Simulation summary

Ba3Mg2Zn (No. 123) was studied in PBEsol, where its elastic constant C33 equals 27.33 GPa, its elastic constant C44 equals 19.53 GPa, its Drude plasma energy (mean over directions) equals 3.892 eV, its Drude plasma energy (in the basal plane) equals 4.032 eV, its Drude plasma energy (along c) equals 3.597 eV and its resistivity times mean free path, ρλ (mean over directions) equals 17.38 10⁻¹⁶ Ω m². In2Ga5AlN8 (P3m1) was studied in HISS+SOC, where its calculated smallest direct gap equals 2.054 eV. Within MACE-MPA-0 (machine-learned potential), Ca4HgO5 (No. 87) (remark: without LO-TO splitting) is found to have a highest zone-center phonon of 371 cm⁻¹. Ti4GaSi (No. 97) was studied in HSE06, where its density of states within about 0.2 eV of the Fermi level equals 0.468 states/eV per atom.